Calculated properties

* H_i in a-In-W-O (In:W = 14:1), 156-atom sample no. 3, Fermi level at the conduction band minimum, against ½H2: DD-PBE0 (remark: a learned potential made the glass; not checked against measurements) defect formation energy at the lowest-energy site, q = +1 -1.27 eV, formation energy at the energetically preferred site for net charge -1, taking only the hydride form for the -1 state 0.70 eV, defect formation energy at the lowest-energy site (q = -1, OH beside two trapped electrons) 0.15 eV
* interstitial H in amorphous In-Sn-Zn oxide (In:Sn:Zn = 1:1:1), 150-atom sample no. 2, Fermi level at the conduction band minimum, against ½H2: hybrid DFT (HSE06) (remark: a learned potential made the glass; not checked against measurements; includes a lasting rearrangement of the glass) defect formation energy at the lowest-energy site (q = -1, OH beside two trapped electrons) -0.16 eV
* H_i in a-In-Sn-O (In:Sn = 5:1), 155-atom sample no. 3, Fermi level at the conduction band minimum, against ½H2: HISS (remark: a learned potential made the glass; not checked against measurements) defect formation energy at the lowest-energy site, q = +1 -1.42 eV, formation energy at the energetically preferred site for net charge -1, taking only the hydride form for the -1 state 0.69 eV
* H_i defect in amorphous In-Hf-Zn oxide, cation ratio In:Hf:Zn = 3:1:2, 145-atom sample no. 5, Fermi level at the conduction band minimum, against ½H2: DFT (r2SCAN) (remark: a learned potential made the glass; not checked against measurements) defect formation energy at the lowest-energy site, q = +1 -0.90 eV, formation energy at the energetically preferred site for net charge -1, taking only the hydride form for the -1 state 0.66 eV